Calculated properties

Crystal, Space group, Case, Functional, Remark, Total magnetic moment per atom [Bohr magnetons per atom]
cubic MnRhPdGa, "F-43m, cubic", -, HSE06, -, 1.26
tetragonal FeCu7, "I4/mmm, tetragonal", -, HSE06, -, 0.43
rhombohedral TlAgMnSnCl6, "R3, rhombohedral", -, LDA, -, 0.50
cubic Ti (titanium), "Pm-3n, cubic", -, AM05, -, 0.53
MnPdO4, P21/c, -, r2SCAN, -, 0.00
In2Ga2ZnCuO8, Pm, -2% uniaxial strain along [010], PBEsol, -, 0.07
orthorhombic FeRu4CoAl6, "Amm2, orthorhombic", -, v2-sregTM, not the ground state, 0.19
SrNiYTaO6, F-43m, -, HSE06, -, 0.20
tetragonal Mn2Co4AlGe, "P4/mmm, tetragonal", "+3% uniaxial strain along [001], other dimensions held", MVS, -, 1.36
cubic NbMnNiAl, "F-43m, cubic", on the lattice of NbMnIrAl, PBEsol, -, 0.00
tetragonal PtRhCo8, "P4/m, tetragonal", -, r2SCAN, -, 1.65
rhombohedral La6IrO12, "R-3, rhombohedral", -, LDA, -, 0.16
Zr5Co2SiGe3, P3m1, -, v2-sregTM, -, 0.10
cubic NpP (neptunium monophosphide), "Pm-3m, cubic", -, WC, -, 1.89
rhombohedral Cr3MnSe8, "R-3m, rhombohedral", -4.5% biaxial strain in the (0001) plane, r2SCAN-L, -, 0.80
cubic Ti3GeO, "Pm-3m, cubic", on the lattice of Ti3PbO, HSE06, -, 1.00